| formula | theory | remark | result |
|---|---|---|---|
| decomposition step of surface-bound cyclic CH2CH2CH2CH2CHCH to cyclic CH2CH2CH2CHCHCH plus adsorbed H on Ru(0001) | rev-vdW-DF2 | this method missed its lab check | activation energy from the adsorbed reactant 0.10 eV; saddle-point energy with respect to the gaseous reactant -1.37 eV |
| the reaction Al(C2H5)2* → Al(C2H5)* + C2H5* on Al-terminated RuAl(100) | rev-vdW-DF2 | this method missed its lab check | activation energy from the adsorbed reactant 0.50 eV |
| detachment of (CH3)3CN from the Mo center of Mo((CH3)3CN)(NH3)* yielding Mo(NH3)* and (CH3)3CN* on the Mo/N termination of β-Mo2N(001) | rev-vdW-DF2 | this method missed its lab check; the program warned about an electronic state; the barrier may be too low, as DFT didn't follow the whole path | activation energy from the adsorbed reactant 0.96 eV |
| the reaction CH2C* → CH2* + C* on Al/Sc-terminated Al3Sc(111) | optB88-vdW//rev-vdW-DF2 | the same calculation in rev-vdW-DF2 missed its lab check | activation energy from the adsorbed reactant 1.66 eV |
| the reaction CH3NH* → CH3* + NH* on Ru/Si-terminated CsCl-type RuSi(110) | rev-vdW-DF2 | this method missed its lab check | activation energy from the adsorbed reactant 1.70 eV |
| dissociation of adsorbed NH3 into adsorbed NH2 and an adsorbed H atom on Al-terminated γ-TiAl(110) | RPBE//rev-vdW-DF2 | - | activation energy from the adsorbed reactant 1.11 eV; saddle-point energy with respect to the gaseous reactant 0.53 eV |
| scission of surface-bound Ti(HF)NF2 into surface-bound TiNF2 and HF on the N/Ti termination of TiN(100) | optB88-vdW//rev-vdW-DF2 | the same calculation in rev-vdW-DF2 missed its lab check; a bond is so stretched that an adsorbate may be little more than its pieces; freeing the products takes more than this barrier; a reactant or product has no intact minimum | activation energy from the adsorbed reactant 0.18 eV |
| hydrogen transfer from adsorbed CH3CH2C to the N-terminated ε-TaN(10-11) surface to form adsorbed CH3CHC | optB88-vdW//rev-vdW-DF2 | the same calculation in rev-vdW-DF2 missed its lab check; the barrier may be too low, as DFT didn't follow the whole path | activation energy from the adsorbed reactant 0.55 eV |